hexagonal Li3Sb, (0001) plane strained biaxially by +3.6%, remaining dimensions unchanged | GGA-PBEsol | lowest Γ-point phonon frequency excluding acoustic modes (imaginary reported as negative) 49.21 cm⁻¹ | mean electronic dielectric constant ε∞ 8.414 | static refractive index n(0) averaged over directions 2.901
monoclinic Pt-Pd-Ni compound PtPd2Ni6 in C2/m, #12 | PET-OMat-S (machine-learned potential) | lowest Γ-point phonon frequency excluding acoustic modes (imaginary reported as negative) 110.0 cm⁻¹
cubic La3NiO (lanthanum nickel oxide) in Pm-3m, #221 | MACE-MPA-0 (machine-learned potential) | lowest Γ-point phonon frequency excluding acoustic modes (imaginary reported as negative) -61.23 cm⁻¹
Zr4CrMn3 in P4/mmm | PET-OMat-S (machine-learned potential) | lowest Γ-point phonon frequency excluding acoustic modes (imaginary reported as negative) 47.94 cm⁻¹
cubic Rh-Zn compound Rh7Zn in Fm-3m, #225 | PET-OMat-S (machine-learned potential) | lowest Γ-point phonon frequency excluding acoustic modes (imaginary reported as negative) 111.7 cm⁻¹
monoclinic Ti3B2O in C2/m, #12 | GGA-PBEsol | lowest Γ-point phonon frequency excluding acoustic modes (imaginary reported as negative) 231.6 cm⁻¹
orthorhombic Mo-Co-Ag compound Mo3Co3Ag2 in Pmm2, #25 | GGA-PBEsol | lowest Γ-point phonon frequency excluding acoustic modes (imaginary reported as negative) 63.15 cm⁻¹
tetragonal Hf-Ta-Ti-Cr compound Hf2TaTiCr8 in P-4m2, #115 | MACE-MPA-0 (machine-learned potential) | lowest Γ-point phonon frequency excluding acoustic modes (imaginary reported as negative) 90.49 cm⁻¹
monoclinic Mn3FeGe2F12 in C2, #5 | GGA-PBEsol | lowest Γ-point phonon frequency excluding acoustic modes (imaginary reported as negative) -166.6 cm⁻¹
Rb2NaP in P63/mmc | r2SCAN meta-GGA | lowest Γ-point phonon frequency excluding acoustic modes (imaginary reported as negative) 55.86 cm⁻¹
C12H16NiO2S8 in P-1, at 2 GPa | rVV10 | lowest Γ-point phonon frequency excluding acoustic modes (imaginary reported as negative) 58.92 cm⁻¹
tetragonal In2BAl2P5 in I-4m2, #119 | GGA-PBEsol | lowest Γ-point phonon frequency excluding acoustic modes (imaginary reported as negative) 56.72 cm⁻¹
tetragonal Sr-Mg-Pd-Cd compound SrMgPd2Cd in I-4m2, #119 | PET-MAD-S 1.6 (machine-learned potential) | lowest Γ-point phonon frequency excluding acoustic modes (imaginary reported as negative) 87.16 cm⁻¹
monoclinic V2TaC2 (vanadium tantalum carbide) in C2/c, #15 | PET-OMat-S (machine-learned potential) | lowest Γ-point phonon frequency excluding acoustic modes (imaginary reported as negative) 139.2 cm⁻¹
monoclinic Rh-Ag-Cu compound Rh6AgCu in C2/m, #12 | GGA-PBEsol | lowest Γ-point phonon frequency excluding acoustic modes (imaginary reported as negative) 118.8 cm⁻¹
tetragonal Mo-Co compound MoCo2 in I4_1/amd, #141 | PET-OMat-S (machine-learned potential) | lowest Γ-point phonon frequency excluding acoustic modes (imaginary reported as negative) 99.25 cm⁻¹